Computed values

Q: What does PBEsol give for Pd_6 on clean RuAl(110) (lowest-energy structure lying parallel to the surface)?
A: The shortest Pd-Pd distance within the cluster is 2.72 Å, the shortest distance to a surface Al atom is 2.43 Å, the net Bader charge on the cluster is -3.02 e, the net Hirshfeld spin moment on the cluster is 0.0 μB and the adhesion energy against the free cluster frozen in this shape (positive if bound) is 17.74 eV.

Task: estimate the r2SCAN+rVV10 result for a 3-atom Pd cluster on bare NiAl(110) (lowest flat-lying form).
Answer: shortest Pd-Pd distance within the cluster 2.81 Å, shortest distance to a surface Al atom 2.40 Å, net Bader charge on the cluster -2.58 e, net Hirshfeld spin moment on the cluster 0.0 μB and adhesion energy against the free cluster frozen in this shape (positive if bound) 10.68 eV

Task: estimate the r2SCAN+rVV10 result for a 3-atom Pd cluster on α-cristobalite SiO2(101) with 4.9 F per nm² (lowest flat-lying form) (remark: the flat form isn't level).
Answer: shortest Pd-Pd distance within the cluster 2.44 Å, shortest distance to a surface F atom 2.43 Å, net Bader charge on the cluster 0.09 e, net Hirshfeld spin moment on the cluster 0.0 μB and adhesion energy against the free cluster frozen in this shape (positive if bound) 0.65 eV

Task: estimate the r2SCAN+rVV10 result for a 4-atom palladium cluster supported on monolayer SnS2 in the 1T phase (energetically preferred 3D or upright adsorption geometry).
Answer: shortest Pd-Pd distance within the cluster 2.61 Å, shortest distance to a surface S atom 2.31 Å, net Bader charge on the cluster 0.56 e, net Hirshfeld spin moment on the cluster 0.0 μB and adhesion energy against the free cluster frozen in this shape (positive if bound) 5.29 eV